Task: estimate the r²SCAN result for ZnUO<sub>4</sub> in Cmmm, orthorhombic.
Answer: rigidity modulus 54 GPa and Young modulus 144 GPa

Q: What does r²SCAN+rVV10 give for MoRe<sub>2</sub>As<sub>7</sub> in Cmce, orthorhombic?
A: The rigidity modulus is 119 GPa and the Young modulus is 292 GPa.